Simulation summary

cubic SiO$_{2}$ (silicon dioxide) (Fd$\bar{3}$m) was studied in r²SCAN (remark: doubtful), where its directionally averaged hole effective mass (harmonic mean) equals 1.542 m_0.
orthorhombic In$_{2}$GaAlAs$_{2}$P$_{2}$ (Pmm2) ((2,2) superlattice) was studied in LDA, where its directionally averaged hole effective mass (harmonic mean) equals 0.135 m_0.
Mo2S3Se (P3m1) was studied in GLLB-SC, where its directionally averaged hole effective mass (harmonic mean) equals 0.793 m_0.
Within PW91, monoclinic HfSiO$_{4}$ (hafnium orthosilicate) (P2$_{1}$/c) is found to have a directionally averaged hole effective mass (harmonic mean) of 2.154 m_0.
Within LDA (VWN), rhombohedral Pb$_{3}$CdSe$_{2}$S$_{2}$ (R3m) ((2,2) superlattice) is found to have a directionally averaged hole effective mass (harmonic mean) of 0.246 m_0.
hexagonal WMoSe$_{2}$S$_{2}$ (P$\bar{6}$m2) ((2,2) superlattice) was studied in rVV10, where its directionally averaged hole effective mass (harmonic mean) equals 0.800 m_0, its Voigt–Reuss–Hill shear modulus equals 34.94 GPa, its Young's modulus (Voigt–Reuss–Hill average) equals 86.43 GPa, its elastic constant C$_{11}$ equals 192.7 GPa, its elastic constant C$_{12}$ equals 46.66 GPa and its elastic constant C$_{13}$ equals 13.47 GPa.
Within LDA, cubic BTO (remark: doubtful) is found to have a directionally averaged hole effective mass (harmonic mean) of 1.161 m_0.
RbLaHfZrO6 (Cm) (1 + 1 superlattice) was studied in PBE, where its directionally averaged hole effective mass (harmonic mean) equals 1.443 m_0.